Simulation summary

| Compound | System | Functional | Remark | Result |
|---|---|---|---|---|
| amorphous SiO2 | reaction Si-O + H2 → Si-H + H-O of one molecule with one Si-O bond, at one 1.62 Å bond picked as typical, with the attacked Si bonded to 4 O, and the leaving O to 2 Si at an angle of 139° to the bond, at the transition state | r2SCAN+rVV10 | a learned potential made the glass; the highest of 2 saddles | imaginary vibrational frequency with the remaining glass atoms frozen 729 cm^-1; distance between the attacked Si and the leaving O 1.81 Å; interatomic distance from the attacked Si center to the attacking H of the reacting molecule 1.66 Å; H···H distance (attacking atom of the molecule to transferred atom) 1.28 Å; distance of the transferred hydrogen atom from the leaving oxygen atom 1.06 Å |
| Ru(CH2CHCHCH2)(CO)3(g) + 11 N2O(g) → Ru(s) + 7 CO2(g) + 3 H2(g) + 11 N2(g) | - | optB88-vdW//rev-vdW-DF2 | this method missed its lab check, putting depositions too far uphill | E_elec(products) − E_elec(reactants) -27.04 eV; ΔG at 200 °C with each gas at 1 bar -33.76 eV; ΔG at 300 °C with each gas at 1 bar -34.96 eV; ΔG at 400 °C with each gas at 1 bar -36.18 eV |